Computed values

| crystal | symmetry | system | theory | remark | result |
|---|---|---|---|---|---|
| non-crystalline Al2O3 with 7.2 surface OH groups per square nanometer | - | reaction O-H* + HfCp2Me2 → O-Hf(C5H5)Me2* + CpH (HfCp2Me2 = bis(cyclopentadienyl)dimethylhafnium), 1.11 nm² cell, gas at 10 Pa | transition-state theory on HSE06-D3(BJ)//r2SCAN+rVV10 | r2SCAN+rVV10 missed its lab check on sticking probabilities; a lower path may exist; includes a surface proton's move; one patch of a glass that a learned potential made; the slab has a lower form; with estimated vibrations | log10 of the site-normalized net reaction rate in s⁻¹ at 150 °C, with competing channels neglected 0.1; log10 of the site-normalized net reaction rate in s⁻¹ at 250 °C, with competing channels neglected -0.4; log10 of the site-normalized net reaction rate in s⁻¹ at 350 °C, with competing channels neglected -0.8; log10 of the site-normalized net reaction rate in s⁻¹ at 450 °C, with competing channels neglected -1.1 |
| reaction 1/2 [IrCl3]2(g) + 5/4 SiH3Cl(g) → IrSi(s) + 1/4 SiHCl3(g) + 7/2 HCl(g) | - | - | rev-vdW-DF2 | this method missed its lab check, putting depositions too far uphill | E_elec(products) − E_elec(reactants) -3.09 eV; ΔrG at 200 °C, pi = 1 bar for every gas -4.29 eV; ΔrG at 300 °C, pi = 1 bar for every gas -4.53 eV; ΔrG at 400 °C, pi = 1 bar for every gas -4.77 eV |
| monoclinic HfO2 (P21/c) alloyed with La and Ta at 6.25% and 6.25% of the metal sites, respectively | - | clamped to the polar phase's (001) plane at 0% biaxial strain, in its own lowest orientation, one quasi-random Hf28La2Ta2O64 cell | r2SCAN+rVV10 | - | average Born effective charge of La 4.32 e; average Born effective charge of Hf 5.16 e; average Born effective charge of Ta 6.22 e; average Born effective charge of O -2.59 e |
| formation of [ReO3F(H2O)2] from [ReO3(OH)(H2O)] and HF in aqueous solution | - | - | ωB97M-V/SMD//B3LYP-D4 with no outer waters | not checked against measurements, and ωB97M-V/SMD's mean absolute error on binding constants is 8.1 log units | log10 equilibrium constant (25 °C) 2.4; standard Gibbs free energy of reaction at 25 °C -13.7 kJ mol⁻¹ |
| TiN(111), with a full layer of O in the places of the next N, after adsorbing 6.5 F per nm² | - | 0.93 nm² cell | r2SCAN+rVV10 | a rebuilt layer, which a real surface needn't reach; from a provisional projection | average ICOHP of the intact Ti–O back bonds before surface modification (lifted surface Ti bonded to 3 added F) -4.21 eV; ICOHP on the modified surface averaged over the intact backbonds to O neighbors of a raised surface Ti bearing 3 added F -3.43 eV |
| O-deficient Sn-doped monoclinic HfO2 (P21/c), 6.25% of cations replaced by Sn and 1.56% of O sites vacant without charge compensation | - | stress-free, one quasi-random Hf30Sn2O63 cell | LDA | not checked against measurements | energy difference from the polar Pca2_1 phase, E − E(Pca2_1) -36.8 meV per formula unit |
| S + Ag system (two neutral atoms in free space) | - | lowest electronic state found, head-on collision, by centre-of-mass energy | scalar-relativistic LDA | not checked against measurements | r_min(E = 1000 eV) 0.555 Å; r_min(E = 3000 eV) 0.379 Å |
| the reaction AlCl2* → AlCl* + Cl* on Al/Ir-terminated IrAl(110) | - | - | optB88-vdW//rev-vdW-DF2 | the same calculation in rev-vdW-DF2 missed its lab check | activation barrier relative to the adsorbed reactant 0.31 eV |
| F-substituted β-Si3N4(10-10) (2.3 N nm⁻² removed from the bare surface, 3 F added per N removed) | - | 1.32 nm² cell | r2SCAN+rVV10 | a rebuilt layer, which a real surface needn't reach; from a provisional projection | mean ICOHP per F-Si bond, added F with 1 Si neighbors -9.07 eV; mean BO(F–Si) by ICOBI, added F bonded to 1 Si 0.68 |
| amorphous indium gallium zinc oxide with an atomic ratio of In:Ga:Zn = 5:1:3 | - | O atom (bonded to 2 In and 1 Ga; 3.28 Å from the defect) at an O vacancy (charge 0; the missing O was bonded to 3 In and 1 Zn; nearest metals In at 1.7 Å, In at 1.9 Å, Zn at 2.2 Å, In at 2.7 Å and In at 3.5 Å) | r²SCAN | such values missed their lab check; a learned potential made the glass | C_Q(¹⁷O) 5.06 MHz; asymmetry ηQ of the quadrupole coupling tensor 0.35 |
| BN | F-43m, no. 216 | Sb(B) center, charge +1, 1 unpaired electron | HSE06 (partly with r2SCAN force constants) + T-matrix | not checked against measurements; the defect's scattering is probably a little low; a weak resonance can come from the cell's size; leaves out scattering by the defect's spin or reorientation; from a small supercell, whose images affect the defect strongly | resonance frequency for phonon scattering 5.5 THz |
| ZrN | Fm-3m, no. 225 | free-standing 0.66 nm thick (111) film, 5 atomic layers, both faces Zr-terminated, 300 K, current along [10-1] | RPBE on rescaled r2SCAN geometries | not checked against measurements | ballistic conductance per unit width G/W 5.09 G₀/nm; G_ballistic/A 0.592 ×10¹⁵ S/m²; ratio of ballistic conductance per cross-sectional area to that of the bulk 0.532; fraction of bulk conductivity at the same constant scattering time 0.175; majority-spin fraction of the ballistic conductance 22 % |
| a-HfO2 on a-In3GaZn2O8 | - | Zn atom (bonded to 3 O at 1.84 to 2.07 Å and 1 N at 1.92 Å; bonded to the added N; 1.9 Å into the amorphous In3GaZn2O8 from the interface) at N on O's site with added H (charge +3; spin moment 1 μB; 1.8 Å into the amorphous In3GaZn2O8 from the interface) in a stack | PBEsol ΔSCF on HSE06 geometries | atoms' shifts narrowly missed their lab check; one small model of the interface; includes a wider rearrangement of the stack; atoms move off their sites; a lower structure may be missing | initial-state contribution to the Zn 2p core-level shift relative to the mean line position inside defect-free amorphous In3GaZn2O8 0.72 eV; final-state relaxation component of the zinc 2p photoemission shift from the average line inside the amorphous In3GaZn2O8 before the defect is introduced -0.51 eV |
| interstitial N at the metastable form of the Σ5 (310)[001] symmetric tilt grain boundary in θ-CuAl2 | - | most stable interstitial site, one solute atom per 0.91 nm² | r²SCAN | not checked against measurements; a lower structure may exist | E_seg relative to a bulk CuAl2 interstitial site (negative = bound) -0.52 eV |
| MgO | Fm-3m | B on Mg's site, charge -1, B relaxed off the site, no free-carrier scattering | HSE06 (partly with r2SCAN force constants) + T-matrix and Boltzmann transport | the same calculation in r2SCAN missed its lab check on dopants that give free carriers; the defect's scattering is probably a little low | lattice thermal conductivity at 300 K for a defect concentration of 1 × 10¹⁷ cm⁻³ 54.8 W m-1 K-1; phonon thermal conductivity at 300 K and a defect density of 1 × 10¹⁸ cm⁻³ 54.5 W m-1 K-1; lattice thermal conductivity at 300 K for a defect concentration of 1 × 10¹⁹ cm⁻³ 51.5 W m-1 K-1; phononic thermal conductivity at 300 K with 1 × 10²⁰ defects per cubic centimeter 37.1 W m-1 K-1; κL at 300 K with 1 × 10²¹ defects/cm³ 16.1 W m-1 K-1 |
| ZnInGaO4 | R3m, no. 160 | Ag(Ga) center, with the pure elements as reservoirs | HSE | not checked against measurements | defect formation energy at mid-gap 6.23 eV; stable charge state q at midgap EF 0.00 e; defect formation energy of the 0 charge state for EF at the valence band edge 6.23 eV; defect formation energy of the -1 charge state for EF at the valence band edge 7.97 eV |
| gas-phase reaction CuCp(py) → CuCp + pyridine | - | py: pyridine | PBE0-D3(BJ) | this method missed its lab check | ΔH_diss(298 K) of the bond 159.5 kJ mol⁻¹; ΔrS(298 K, 1 bar) 128 J/(mol K) |
| V_O with added N near the a-Al2O3/a-In3GaZn2O8 interface | - | 0.4 Å into the amorphous Al2O3 from interface 1 | HSE | one site in one model; a lower structure may be missing; not checked against measurements | energy change on passivation, atoms exchanged with N2 molecules, Fermi level at midgap of amorphous In3GaZn2O8 (negative if exothermic) 4.12 eV; energy change on passivation from NH3, evolving 3/2 H2, with the Fermi level at midgap of amorphous In3GaZn2O8 (exothermic < 0) 5.23 eV |
| the gas-phase reaction Y(OMe)3 → Y(OMe)2 + OMe | - | - | a collision-limit estimate on PBE0-D3(BJ) | not checked against measurements | log10 of the upper-bound first-order rate constant (s⁻¹) in the high-pressure limit at 200 °C -30.3; log10 of the upper-bound first-order rate constant (s⁻¹) in the high-pressure limit at 300 °C -21.9; log10 of the upper-bound first-order rate constant (s⁻¹) in the high-pressure limit at 400 °C -16.0 |
| gas-phase dissociative ionization e⁻ + SiCl(NMe2) → Si(NMe2) + Cl⁺ + 2 e⁻ | - | - | ωB97M-V//ωB97X-D3(BJ) | not checked against measurements | 0 K thermochemical limit for the reaction 17.60 eV |
| Si(100)-(2×1):H with one H per dimer atom | - | reaction Mo(CO)6 → Mo(CO)5* + CO, 1.18 nm² cell | ωB97M-V//r2SCAN+rVV10 | r2SCAN+rVV10 missed its lab check on barriers | activation barrier from the adsorbed state 1.39 eV; ΔE‡ relative to the separated reactants 0.88 eV |
| bare Cu(111) | - | Si atom (in CH3Cl2Si; bonded to C and 2 Cl, and to Cu of the surface) of reacted SiMeCl3 (split into CH3Cl2Si (on Cu) and Cl (on Cu)), coverage 1.14 per nm² | PBEsol ΔSCF on r2SCAN+rVV10 geometries | its lab check passed, but had no case like this; other products may be lower | Si 2p3/2 BE (vs. EF, one-point calibration to experiment) 100.88 eV |
| amorphous indium gallium zinc oxide with an atomic ratio of In:Ga:Zn = 1:1:2 | - | Zn atom (bonded to 4 O; 2.86 Å from the defect) at interstitial H (charge -1; as H on metal; nearest metals Zn at 1.8 Å, In at 1.9 Å, Zn at 2.9 Å, Ga at 3.0 Å and Zn at 3.2 Å) | r²SCAN | such values missed their lab check; a learned potential made the glass; usually not the lowest form at this charge | nuclear quadrupole coupling constant C_Q of ⁶⁷Zn -22.5 MHz; asymmetry ηQ of the quadrupole coupling tensor 0.57 |
| GaN | - | Sb(Ga) center, charge +2, no free-carrier scattering, averaged over directions | HSE06 (partly with r2SCAN force constants) + T-matrix and Boltzmann transport | the same calculation in r2SCAN missed its lab check on dopants that give free carriers; the defect's scattering is probably a little low | lattice thermal conductivity at 300 K for a defect concentration of 1 × 10¹⁷ cm⁻³ 238 W m-1 K-1; phonon thermal conductivity at 300 K and a defect density of 1 × 10¹⁸ cm⁻³ 237 W m-1 K-1; lattice thermal conductivity at 300 K for a defect concentration of 1 × 10¹⁹ cm⁻³ 222 W m-1 K-1; phononic thermal conductivity at 300 K with 1 × 10²⁰ defects per cubic centimeter 153 W m-1 K-1; κL at 300 K with 1 × 10²¹ defects/cm³ 66.7 W m-1 K-1 |